DFT results

formula & space group & system & method & remark & result \\
\hline
WTiC$_2$ & P31m, #157 & Ta$_{Ti}$ center (3-fold site), sublattice concentration 1/9 & PBEsol+DMFT & - & largest paramagnetic-state d-shell local moment at long times 0.167 μ_B; largest instantaneous d-shell magnetic moment 1.529 μ_B \\
BaRh$_2$P$_2$ & I4/mmm, #139 & - & PBEsol+DMFT & - & largest paramagnetic-state d-shell local moment at long times 0.079 μ_B; largest instantaneous d-shell magnetic moment 1.206 μ_B \\
Fe6SnSi & P4/mmm & - & PBEsol+DMFT & - & largest paramagnetic-state d-shell local moment at long times 2.386 μ_B; largest instantaneous d-shell magnetic moment 2.626 μ_B \\
TaMoIr$_2$Co$_4$ & Amm2, #38 & Re$_{Mo}$ center, sublattice concentration 1/4 & PBEsol+DMFT & - & largest paramagnetic-state d-shell local moment at long times 0.351 μ_B; largest instantaneous d-shell magnetic moment 1.773 μ_B \\
MnGaGe & P4/nmm, #129 & - & PBEsol+DMFT & - & largest paramagnetic-state d-shell local moment at long times 2.410 μ_B; largest instantaneous d-shell magnetic moment 2.900 μ_B \\
BaMn$_2$Ge$_2$ & I4/mmm, #139 & - & PBEsol+DMFT & - & largest paramagnetic-state d-shell local moment at long times 2.477 μ_B; largest instantaneous d-shell magnetic moment 2.959 μ_B \\
Sc$_3$MnS$_6$ & R3, #146 & - & PBEsol+DMFT & doubtful: the run may have ended in a false, metastable or unconverged electronic or spin state & largest paramagnetic-state d-shell local moment at long times 4.025 μ_B; largest instantaneous d-shell magnetic moment 4.134 μ_B \\
VNbO$_4$ & I-4m2, #119 & - & PBEsol+DMFT & - & largest paramagnetic-state d-shell local moment at long times 1.944 μ_B; largest instantaneous d-shell magnetic moment 2.170 μ_B \\
hexagonal gallium monophosphide & - & Nb$_{Ga}$ center, sublattice concentration 1/18 & PBEsol+DMFT & - & largest paramagnetic-state d-shell local moment at long times 1.709 μ_B; largest instantaneous d-shell magnetic moment 2.226 μ_B \\
Mo$_3$VTe$_8$ & Imm2, #44 & neutral Mo$_{Te}$ center (site 3 of 4), supercell of 24 atoms & PBEsol+DMFT & - & largest paramagnetic-state d-shell local moment at long times 0.655 μ_B; largest instantaneous d-shell magnetic moment 2.024 μ_B \\
Ni$_2$ZnPb$_4$ & C2/m, #12 & - & PBEsol+DMFT & - & largest paramagnetic-state d-shell local moment at long times 0.055 μ_B; largest instantaneous d-shell magnetic moment 0.948 μ_B; quasiparticle mass enhancement factor m*/m$_b$ 1.161 \\
wolframite-type scandium orthoniobate & P2/c, #13 & - & PBEsol+DMFT & - & largest paramagnetic-state d-shell local moment at long times 0.057 μ_B; largest instantaneous d-shell magnetic moment 1.352 μ_B \\
Hf$_2$CrRh & P4/mmm, #123 & neutral Vac$_{Hf}$ center, supercell of 32 atoms & PBEsol+DMFT & - & largest paramagnetic-state d-shell local moment at long times 2.026 μ_B; largest instantaneous d-shell magnetic moment 2.731 μ_B \\
ScRuIn & P-62m, #189 & - & PBEsol+DMFT & - & largest paramagnetic-state d-shell local moment at long times 0.091 μ_B; largest instantaneous d-shell magnetic moment 1.468 μ_B; quasiparticle mass enhancement factor m*/m$_b$ 1.083 \\
1T-HfS2 & P-3m1 & Cu substituting for Hf, 1 in 9 & PBEsol+DMFT & - & largest paramagnetic-state d-shell local moment at long times 0.027 μ_B; largest instantaneous d-shell magnetic moment 0.318 μ_B \\
cubic double perovskite strontium aluminum niobate & - & Mn$_{Nb}$ center, sublattice concentration 1/4 & PBEsol+DMFT & - & largest paramagnetic-state d-shell local moment at long times 2.895 μ_B; largest instantaneous d-shell magnetic moment 3.146 μ_B \\